DFT results

crystal; symmetry; functional; average volume per atom [Å^3/atom]
Tl2CdSiS4; I-42m; r2SCAN+rVV10; 24.1